Calculated properties

| formula | space group | system | theory | remark | result |
|---|---|---|---|---|---|
| bare Cu(111) | - | C atom (bonded to 2 H, C and Ru) of intact adsorbed RuCpEt(CO)2, coverage 1.14 per nm² | r2SCAN ΔSCF on r2SCAN+rVV10 geometries | its lab check passed, but had no case like this | C 1s binding energy (referenced to the Fermi level, calibrated to one measured line) 284.08 eV |
| HCO coadsorbed with EtCp on Rh(111) (EtCp preadsorbed at 1.9 nm⁻²) | - | surface cell area 1.57 nm² | r2SCAN+rVV10//rev-vdW-DF2 | the same calculation in rev-vdW-DF2 missed its lab check on clean surfaces; the slab's lower magnetic state isn't used | ΔE_f (vs. CH4(g), H2O(g), H2(g)) 1.21 eV |
| α-AlF3(01-12) with one added AlF3 unit | - | added Al atom (originally bonded to 5 F) carrying 3 acnac (the surface has 3 F fewer; acnac = 4-iminopent-2-en-2-olate), 1.92 nm² cell | r2SCAN+rVV10 | a state may be metastable; crowded by its periodic images | Al Bader charge 2.60 e; overall QTAIM (Bader) charge of the ligands -2.42 e; outward displacement of the Al atom 0.74 Å; minimum bond length of the Al atom to the surface 1.81 Å; remaining surface coordination of the Al atom, ligands excluded 1 |
| Mo | Im-3m | B-O pair (interstitial B and interstitial O), 108-site supercell, 2.84 Å apart, sharing 2 host neighbours, B beside 6 Mo, O beside 4 Mo | r²SCAN | not checked against measurements; the interaction reaches far, so further shells and periodic images may matter | binding energy of the complex (positive if association is favoured) 0.365 eV |
| [SiO2(C9H6NO)(OH)]2- (solvent: water) | - | tetrahedral, singlet, ligand bound by 1 phenolic O; ligand, in any protonation state: 8-hydroxyquinolinate | B3LYP-D4/C-PCM with no outer waters | - | highest harmonic vibrational frequency 3815 cm⁻¹ |
| clean C54-TiSi2(001) | - | C atom (bonded to O and S, and to Si and Ti of the surface) of intact adsorbed COS, surface concentration Γ = 0.64 nm⁻² | RPBE ΔSCF on r2SCAN+rVV10 geometries | its lab check passed, but had no case like this; the thin slab distorts; the surface is metastable, as it has a lower form; partly dissociated, with a bond stretched by over 18% | C 1s binding energy (referenced to the Fermi level, calibrated to one measured line) 285.03 eV |
| cubic NbC | Fm-3m, #225 | Mg replacing Nb | PBEsol on r2SCAN geometries | not checked against measurements; the ideal crystal is unstable in this method | solution energy of Mg relative to bulk Mg and bulk Nb 2.05 eV |
| gas-phase MeCp protonolysis MeCpPtMe3 + CH3SH → Pt(CH3S)(CH3)3 + MeCpH | - | MeCpH: 1-methylcyclopentadiene | PW6B95-D3(BJ)//ωB97X-D3(BJ) | the same calculation in ωB97M-V missed its lab check on activation energies; the saddle lies below the separated products; part of the path wasn't followed, so the barrier may be higher | Δ‡H at 298 K (singlet PES, referenced to separated reactants) 42.4 kJ mol⁻¹ |
| transition state for F diffusion into Ir(111) | - | the most weakly bound atom of an adsorbed layer of 10.3 F atoms/nm² (6 per cell), with the others left on the surface, between its most stable site on the surface and that 2.15 to 4.3 Å deep | rev-vdW-DF2 | the saddle leads to a state with a displaced host atom | max. host atom displacement (combined effect of all F in the cell) 0.92 Å; F-induced host strain energy (supercell total for all F atoms) 4.00 eV |
| diffusion of the pair of substitutional P and a vacancy on Al sites along the Σ3 (112)[1-10] symmetric tilt grain boundary in L12 Al3Sc | - | - | PBEsol | not checked against measurements | energy of the defect at the boundary minus that of the same defect in bulk Al3Sc -1.42 eV |
| amorphous form of Ga2O3 | - | O atom (of a hydroxyl; neighbours Ga at 2.05 Å (which has 6 O), Ga at 2.12 Å (5 O), Ga at 2.19 Å (5 O); H at 0.979 Å; 0.98 Å from the defect) at interstitial H (charge +1; as a hydroxyl; nearest metals Ga at 2.5 Å, Ga at 2.5 Å, Ga at 2.6 Å, Ga at 2.8 Å and Ga at 2.8 Å) | r2SCAN with half a core hole | such values missed their lab check; a learned potential made the glass | chemical shift of the O K absorption edge onset vs. the same atom with the defect absent 1.34 eV; O K-edge absorption centroid shift relative to the same atom without the defect 0.76 eV |
| CaO in the rock-salt structure with Ba occupying 2 of the 16 Ca sites in the cell | - | one quasi-random cell, stress-free, space group Fmmm, pseudocubic axes a ≤ b ≤ c, single domain at 0 K and fixed strain | r2SCAN+rVV10 with PBEsol's Born charges and ε∞ | this method missed its lab check | average static permittivity ⟨ε_s⟩ 21.4; static relative permittivity along the a axis 20.5; b-axis static dielectric constant 20.5; ε_c(0) 23.0 |